{"compound": "β-Si3N4", "space_group": "P63/m", "system": "P on Si's site next to a vacancy of Si, charge -3, Cs symmetry", "method": "HSE06 at r2SCAN's lattice", "remark": "further local modes may be missing", "shortest P–N bond length at the defect [angstrom]": 1.502}